r2SCAN+rVV10+SOC run on tetragonal CaIn2Sb (P4/mmm, tetragonal), pressure: 1.5 GPa finished: V/N = 26 Å^3/atom